Relaxed structures from a DFT study of these cases:
- the reaction Sn* + F* + C2H6(g) → Sn(C2H5)* + HF(g) at a top Sn atom (originally bonded to 6 F) on SnF4(001)
- the reaction Sn(C2H5)* + 3 F* → Sn vacancy + SnF3(C2H5)(g) at a top Sn atom (originally bonded to 6 F) on SnF4(001)
- the reaction Sn* + 4 F* → Sn vacancy + SnF4(g) at a top Sn atom (originally bonded to 6 F) on SnF4(001)
- the reaction Sn* + 4 F* + C2H6(g) → Sn vacancy + SnF3(C2H5)(g) + HF(g) at a top Sn atom (originally bonded to 6 F) on SnF4(001)
- the etch reaction SnF4(s) + C2H6(g) → SnF3(C2H5)(g) + HF(g) of bulk SnF4 (I4/mmm)
- the reaction Sn* + F* + Zn(C2H5)2(g) → Sn(C2H5)* + ZnF(C2H5)(g) at a top Sn atom (originally bonded to 6 F) on SnF4(001)
- the reaction Sn* + 4 F* + Zn(C2H5)2(g) → Sn vacancy + SnF3(C2H5)(g) + ZnF(C2H5)(g) at a top Sn atom (originally bonded to 6 F) on SnF4(001)
- a top Sn atom (originally bonded to 6 F) carrying 1 C2H5 (the surface has 1 F fewer) on SnF4(001)

They can include metastable forms and reference structures, such as a clean host or a free molecule. Learned potentials proposed many of the starting structures, and made any amorphous part.

A slab (2 C, 119 F, 5 H and 30 Sn atoms), relaxed in r2SCAN+rVV10 with the first 40 atoms held:
156
Lattice="12.8433 0 0 0.0001 12.8432 0 0 0 30" pbc="T T F"
F 6.421 -0.001 6
F 2.568 1.284 6
F 11.558 2.568 6
F 7.705 3.852 6
F 3.853 5.136 6
F 0 6.421 6
F 8.99 7.705 6
F 5.137 8.99 6
F 1.284 10.274 6
F 10.274 11.558 6
Sn 6.421 -0.001 7.871
F 4.495 0.642 7.851
F 10.916 0.641 7.852
Sn 2.568 1.284 7.872
F 0.641 1.926 7.852
F 7.064 1.926 7.851
Sn 11.558 2.568 7.872
F 3.21 3.21 7.852
F 9.632 3.211 7.852
Sn 7.705 3.852 7.872
F 5.779 4.495 7.852
F 12.201 4.494 7.852
Sn 3.852 5.137 7.872
F 1.926 5.779 7.852
F 8.348 5.779 7.852
Sn -0.001 6.421 7.871
F 4.495 7.063 7.851
F 10.916 7.063 7.852
Sn 8.99 7.705 7.872
F 0.642 8.347 7.852
F 7.063 8.348 7.852
Sn 5.137 8.989 7.872
F 3.21 9.632 7.852
F 9.633 9.632 7.852
Sn 1.284 10.274 7.872
F 5.779 10.916 7.852
F 12.201 10.916 7.852
Sn 10.274 11.558 7.872
F 1.927 12.2 7.852
F 8.348 12.2 7.852
F 6.421 -0.001 9.761
F 12.841 0 9.809
F 2.57 1.282 9.762
F 8.979 1.279 9.831
F 5.14 2.557 9.83
F 11.555 2.569 9.761
F 1.283 3.851 9.809
F 7.704 3.85 9.761
F 3.852 5.133 9.761
F 10.273 5.138 9.807
F -0.001 6.421 9.761
F 6.423 6.421 9.806
F 2.568 7.704 9.807
F 8.99 7.709 9.761
F 5.138 8.992 9.762
F 11.56 8.99 9.807
F 1.287 10.275 9.761
F 7.699 10.286 9.825
F 3.865 11.563 9.825
F 10.272 11.559 9.761
Sn 12.842 0 11.699
F 4.505 0.638 11.74
F 10.916 0.641 11.7
Sn 8.989 1.285 11.721
F 0.631 1.93 11.697
F 7.059 1.916 11.735
Sn 5.136 2.568 11.72
F 3.207 3.209 11.702
F 9.631 3.214 11.7
Sn 1.282 3.852 11.699
F 5.781 4.495 11.698
F 12.2 4.497 11.697
Sn 10.274 5.138 11.696
F 1.922 5.779 11.697
F 8.35 5.785 11.698
Sn 6.421 6.422 11.695
F 4.49 7.049 11.69
F 10.921 7.063 11.696
Sn 2.569 7.704 11.697
F 0.642 8.344 11.698
F 7.063 8.347 11.696
Sn 11.56 8.991 11.696
F 3.211 9.629 11.696
F 9.636 9.637 11.695
Sn 7.707 10.275 11.714
F 5.783 10.929 11.74
F 12.211 10.913 11.695
Sn 3.852 11.558 11.714
F 1.925 12.203 11.696
F 8.337 12.206 11.738
F -0.001 -0.001 13.59
F 2.52 1.296 13.622
F 9.023 1.302 13.609
F 5.119 2.602 13.608
F 11.56 2.58 13.641
F 1.276 3.86 13.59
F 7.711 3.871 13.625
F 3.84 5.145 13.638
F 10.281 5.142 13.588
F 0.001 6.418 13.646
F 6.422 6.418 13.586
F 2.56 7.698 13.588
F 9.008 7.714 13.621
F 5.117 8.927 13.607
F 11.565 8.984 13.588
F 7.723 10.245 13.602
F 1.284 10.263 13.632
F 3.819 11.543 13.602
F 10.317 11.549 13.62
F 6.44 0.033 13.813
Sn 2.543 1.284 15.513
Sn 11.545 2.577 15.529
Sn 7.705 3.883 15.515
F 5.777 4.517 15.549
Sn 3.843 5.125 15.527
F 8.365 5.798 15.523
Sn -0.001 6.422 15.534
Sn 8.999 7.72 15.51
F 7.065 8.325 15.533
Sn 5.138 8.964 15.498
F 3.208 9.596 15.55
Sn 1.299 10.265 15.521
F 5.747 10.86 15.501
Sn 10.305 11.557 15.511
F 10.943 0.642 15.556
F 4.439 0.667 15.551
F 0.625 1.939 15.571
F 7.08 1.991 15.622
F 3.177 3.215 15.551
F 9.631 3.235 15.561
F 12.199 4.497 15.57
F 1.924 5.781 15.571
F 4.482 7.048 15.575
F 10.919 7.067 15.558
F 0.642 8.345 15.562
F 9.659 9.632 15.553
F 12.219 10.901 15.555
F 1.903 12.2 15.552
F 8.415 12.185 15.568
Sn 6.423 12.838 15.708
F 2.55 1.28 17.395
F 11.521 2.564 17.405
F 7.718 3.955 17.397
F 3.858 5.1 17.402
F 12.838 6.425 17.408
F 8.98 7.725 17.386
F 5.162 8.991 17.38
F 1.313 10.274 17.396
F 10.321 11.555 17.394
C 6.413 12.717 17.832
H 6.501 11.645 18.014
H 5.407 0.195 18.112
H 8.505 0.377 18.171
H 7.398 1.755 18.322
C 7.511 0.686 18.494
H 7.457 0.519 19.572

A slab (2 C, 119 F, 5 H and 30 Sn atoms), relaxed in r2SCAN+rVV10 with the first 40 atoms held:
156
Lattice="12.8433 0 0 0.0001 12.8432 0 0 0 30" pbc="T T F"
F 6.421 -0.001 6
F 2.568 1.284 6
F 11.558 2.568 6
F 7.705 3.852 6
F 3.853 5.136 6
F 0 6.421 6
F 8.99 7.705 6
F 5.137 8.99 6
F 1.284 10.274 6
F 10.274 11.558 6
Sn 6.421 -0.001 7.871
F 4.495 0.642 7.851
F 10.916 0.641 7.852
Sn 2.568 1.284 7.872
F 0.641 1.926 7.852
F 7.064 1.926 7.851
Sn 11.558 2.568 7.872
F 3.21 3.21 7.852
F 9.632 3.211 7.852
Sn 7.705 3.852 7.872
F 5.779 4.495 7.852
F 12.201 4.494 7.852
Sn 3.852 5.137 7.872
F 1.926 5.779 7.852
F 8.348 5.779 7.852
Sn -0.001 6.421 7.871
F 4.495 7.063 7.851
F 10.916 7.063 7.852
Sn 8.99 7.705 7.872
F 0.642 8.347 7.852
F 7.063 8.348 7.852
Sn 5.137 8.989 7.872
F 3.21 9.632 7.852
F 9.633 9.632 7.852
Sn 1.284 10.274 7.872
F 5.779 10.916 7.852
F 12.201 10.916 7.852
Sn 10.274 11.558 7.872
F 1.927 12.2 7.852
F 8.348 12.2 7.852
F 6.42 -0.001 9.761
F 12.842 -0.001 9.807
F 2.57 1.282 9.762
F 8.979 1.28 9.832
F 5.141 2.556 9.828
F 11.555 2.569 9.761
F 1.284 3.852 9.808
F 7.704 3.85 9.761
F 3.853 5.133 9.761
F 10.273 5.138 9.808
F -0.001 6.421 9.761
F 6.423 6.422 9.807
F 2.568 7.704 9.807
F 8.99 7.709 9.761
F 5.138 8.992 9.761
F 11.561 8.991 9.806
F 1.287 10.274 9.761
F 7.699 10.285 9.828
F 3.865 11.564 9.825
F 10.272 11.559 9.761
Sn -0.001 0 11.697
F 4.507 0.637 11.742
F 10.917 0.641 11.699
Sn 8.989 1.285 11.722
F 0.628 1.931 11.693
F 7.059 1.916 11.737
Sn 5.136 2.568 11.718
F 3.207 3.21 11.7
F 9.631 3.213 11.702
Sn 1.282 3.852 11.698
F 5.781 4.495 11.696
F 12.2 4.497 11.697
Sn 10.274 5.138 11.697
F 1.923 5.779 11.698
F 8.351 5.787 11.696
Sn 6.421 6.422 11.697
F 4.491 7.051 11.692
F 10.92 7.064 11.696
Sn 2.569 7.704 11.697
F 0.642 8.344 11.697
F 7.062 8.347 11.698
Sn 11.56 8.99 11.696
F 3.213 9.628 11.695
F 9.636 9.636 11.696
Sn 7.707 10.275 11.717
F 5.784 10.929 11.741
F 12.209 10.914 11.696
Sn 3.852 11.558 11.714
F 1.925 12.203 11.695
F 8.336 12.205 11.736
F 12.84 0 13.588
F 2.509 1.3 13.614
F 9.023 1.302 13.61
F 5.12 2.601 13.606
F 11.564 2.578 13.643
F 1.276 3.861 13.589
F 7.713 3.884 13.622
F 3.843 5.144 13.636
F 10.281 5.142 13.588
F 6.422 6.419 13.588
F 12.842 6.418 13.645
F 2.561 7.699 13.588
F 9.006 7.71 13.628
F 5.121 8.936 13.615
F 11.564 8.985 13.587
F 7.724 10.244 13.606
F 1.29 10.262 13.627
F 3.821 11.541 13.602
F 10.302 11.557 13.623
F 6.454 0.013 13.817
F 4.43 0.647 15.52
Sn 2.543 1.284 15.505
Sn 11.546 2.578 15.531
F 3.186 3.212 15.545
Sn 7.706 3.885 15.513
Sn 3.843 5.126 15.524
F 8.371 5.797 15.541
Sn -0.001 6.423 15.533
Sn 8.999 7.721 15.517
F 7.062 8.315 15.544
Sn 5.139 8.965 15.506
Sn 1.299 10.266 15.516
F 5.769 10.855 15.53
F 12.218 10.896 15.535
Sn 10.305 11.558 15.514
F 1.891 12.204 15.549
F 10.946 0.641 15.561
F 0.628 1.945 15.579
F 7.074 1.996 15.596
F 9.63 3.233 15.555
F 5.781 4.527 15.552
F 12.197 4.499 15.571
F 1.922 5.776 15.566
F 4.475 7.051 15.573
F 10.921 7.07 15.561
F 0.649 8.344 15.557
F 3.212 9.611 15.553
F 9.653 9.635 15.552
F 8.415 12.188 15.605
Sn 6.42 0.001 15.713
F 2.567 1.281 17.388
F 11.516 2.568 17.406
F 7.716 3.927 17.396
F 3.853 5.099 17.4
F 12.842 6.428 17.407
F 8.987 7.734 17.392
F 5.15 8.978 17.389
F 1.304 10.275 17.391
F 10.352 11.539 17.397
C 6.349 12.83 17.84
H 5.438 0.545 18.065
H 6.184 11.779 18.084
H 7.743 1.615 18.233
H 8.488 0.004 18.257
C 7.588 0.569 18.495
H 7.454 0.525 19.579

A slab (2 C, 119 F, 5 H and 30 Sn atoms), relaxed in r2SCAN+rVV10 with the first 40 atoms held:
156
Lattice="12.8433 0 0 0.0001 12.8432 0 0 0 30" pbc="T T F"
F 6.421 -0.001 6
F 2.568 1.284 6
F 11.558 2.568 6
F 7.705 3.852 6
F 3.853 5.136 6
F 0 6.421 6
F 8.99 7.705 6
F 5.137 8.99 6
F 1.284 10.274 6
F 10.274 11.558 6
Sn 6.421 -0.001 7.871
F 4.495 0.642 7.851
F 10.916 0.641 7.852
Sn 2.568 1.284 7.872
F 0.641 1.926 7.852
F 7.064 1.926 7.851
Sn 11.558 2.568 7.872
F 3.21 3.21 7.852
F 9.632 3.211 7.852
Sn 7.705 3.852 7.872
F 5.779 4.495 7.852
F 12.201 4.494 7.852
Sn 3.852 5.137 7.872
F 1.926 5.779 7.852
F 8.348 5.779 7.852
Sn -0.001 6.421 7.871
F 4.495 7.063 7.851
F 10.916 7.063 7.852
Sn 8.99 7.705 7.872
F 0.642 8.347 7.852
F 7.063 8.348 7.852
Sn 5.137 8.989 7.872
F 3.21 9.632 7.852
F 9.633 9.632 7.852
Sn 1.284 10.274 7.872
F 5.779 10.916 7.852
F 12.201 10.916 7.852
Sn 10.274 11.558 7.872
F 1.927 12.2 7.852
F 8.348 12.2 7.852
F 12.841 0 9.809
F 2.57 1.282 9.762
F 8.979 1.28 9.831
F 5.14 2.556 9.83
F 11.555 2.569 9.761
F 1.283 3.851 9.81
F 7.704 3.85 9.761
F 3.853 5.133 9.761
F 10.272 5.138 9.807
F -0.001 6.42 9.761
F 6.423 6.421 9.806
F 2.567 7.704 9.808
F 8.99 7.708 9.761
F 5.138 8.992 9.762
F 11.561 8.99 9.808
F 1.287 10.274 9.761
F 7.699 10.285 9.825
F 3.865 11.564 9.824
F 10.272 11.559 9.761
F 6.421 12.842 9.761
Sn 12.842 0 11.699
F 4.506 0.637 11.741
F 10.916 0.641 11.7
Sn 8.989 1.285 11.721
F 0.629 1.93 11.695
F 7.059 1.915 11.735
Sn 5.136 2.568 11.72
F 3.207 3.21 11.701
F 9.631 3.213 11.701
Sn 1.283 3.851 11.7
F 5.78 4.495 11.697
F 12.2 4.497 11.698
Sn 10.274 5.138 11.697
F 1.922 5.778 11.698
F 8.35 5.785 11.698
Sn 6.421 6.421 11.696
F 4.49 7.048 11.689
F 10.922 7.062 11.697
Sn 2.569 7.703 11.698
F 0.642 8.343 11.698
F 7.064 8.347 11.696
Sn 11.56 8.99 11.698
F 3.211 9.628 11.695
F 9.637 9.637 11.695
Sn 7.707 10.275 11.715
F 5.784 10.929 11.741
F 12.21 10.913 11.696
Sn 3.852 11.557 11.713
F 1.924 12.202 11.696
F 8.338 12.205 11.736
F 12.842 -0.001 13.59
F 2.515 1.3 13.618
F 9.022 1.301 13.61
F 5.119 2.602 13.608
F 11.563 2.579 13.644
F 1.276 3.861 13.591
F 7.708 3.868 13.626
F 3.841 5.145 13.642
F 10.281 5.141 13.588
F 6.422 6.417 13.587
F 2.56 7.698 13.589
F 9.011 7.714 13.623
F 5.119 8.923 13.605
F 11.565 8.983 13.589
F 7.724 10.246 13.603
F 1.282 10.259 13.634
F 3.819 11.541 13.601
F 10.316 11.549 13.626
F 0.002 6.419 13.65
F 6.445 0.033 13.811
F 4.438 0.667 15.539
Sn 2.543 1.284 15.509
Sn 11.546 2.576 15.533
Sn 7.707 3.882 15.517
Sn 3.845 5.124 15.53
F 8.361 5.8 15.522
Sn 0.001 6.421 15.538
Sn 9 7.719 15.512
F 7.068 8.328 15.532
Sn 5.14 8.963 15.496
F 3.208 9.589 15.547
Sn 1.3 10.265 15.522
F 5.745 10.859 15.495
Sn 10.304 11.557 15.517
F 1.906 12.199 15.543
F 10.939 0.642 15.561
F 0.624 1.935 15.577
F 7.079 1.99 15.627
F 3.174 3.215 15.553
F 9.632 3.236 15.558
F 5.777 4.514 15.554
F 12.205 4.495 15.573
F 1.928 5.788 15.574
F 4.49 7.045 15.58
F 10.918 7.059 15.563
F 0.635 8.348 15.569
F 9.663 9.63 15.557
F 12.222 10.905 15.561
F 8.413 12.184 15.578
Sn 6.42 12.838 15.706
F 2.553 1.272 17.391
F 11.517 2.566 17.408
F 7.727 3.957 17.398
F 3.857 5.095 17.406
F 12.84 6.423 17.412
F 8.981 7.723 17.388
F 5.166 8.994 17.379
F 1.329 10.28 17.398
F 10.32 11.552 17.4
C 6.399 12.716 17.83
H 6.478 11.641 18.009
H 5.395 0.2 18.105
H 8.493 0.379 18.166
H 7.381 1.748 18.345
C 7.499 0.677 18.499
H 7.451 0.492 19.575

A molecule (2 C, 3 F, 5 H and 1 Sn atoms), relaxed in r2SCAN+rVV10:
11
pbc="F F F"
Sn 0.687 -1.319 0.359
F 2.123 -2.371 -0.324
F -0.803 -2.511 0.349
F 1.097 -1.134 2.213
C 0.288 0.531 -0.623
C -0.953 1.208 -0.053
H 0.186 0.288 -1.681
H 1.189 1.132 -0.499
H -1.842 0.59 -0.171
H -1.131 2.149 -0.577
H -0.84 1.438 1.006
